Calculated properties

Q: What does HSE06 give for a CuZrLa(001) slab (Cmcm) (film thickness 9.9 Å) (remark: doubtful: it includes the strain energy of another functional's geometry)?
A: The surface energy is 1.2 J/m2.

Task: estimate the HSE06 result for an AuPdCa₂(110) slab (Fm3̄m) (film thickness 7.5 Å) (remark: doubtful).
Answer: density of states within about 0.2 eV of the Fermi level 0.345 states/eV per atom

Task: estimate the r2SCAN result for niobium-site antimony (Sb_Nb) in a sheet of niobium oxide dibromide (NbOBr₂) (1/8 substitution).
Answer: theoretical gap between filled and empty levels 0.586 eV

Task: estimate the PBEsol result for Zn₃LaSi (Fmm2).
Answer: volume 18 Å³/atom

Task: estimate the r2SCAN+D3(BJ) result for Hf₃S₂SeTe₃ (Cm).
Answer: mean spacing of the layers 6.560 Å

Task: estimate the HSE06 result for cobalt-site iridium (Ir_Co) (next to 12 Co) in AlCo₇ (Fm3̄m) (1/28 substitution).
Answer: density of states within about 0.4 eV of the Fermi level 0.334 states/eV per atom, spin polarisation near the Fermi level -16.68 %, net spin moment of the cell 44.25 μB and largest spin moment on one atom 1.777 μB

Q: What does r2SCAN give for the (101) surface of LuPb2 (I4/mmm) (7.3 Å film)?
A: The density of states within about 0.2 eV of the Fermi level is 0.815 states/eV per atom.

Task: estimate the r2SCAN+SOC result for a TlLi(110) slab (Pm3̄m) (film thickness 7.2 Å).
Answer: density of states within about 0.2 eV of the Fermi level 0.375 states/eV per atom

Task: estimate the HSE06 result for a Nb₂TiSi₆(001) slab (C222) (film thickness 6.6 Å).
Answer: density of states within about 0.2 eV of the Fermi level 0.721 states/eV per atom

Task: estimate the LDA result for Al₂In₆GaScN₁₀ (C2).
Answer: theoretical band gap 0.6 eV

Task: estimate the r2SCAN0 result for Pb substituting for Rh in YRhF6 (R-3) (1 in 4) (remark: doubtful).
Answer: theoretical widest gap near the Fermi level 2.247 eV

Q: What does r2SCAN give for the (001) surface of Ca8PtIn2 (C2/m) (20.2 Å film)?
A: The density of states within about 0.2 eV of the Fermi level is 0.879 states/eV per atom.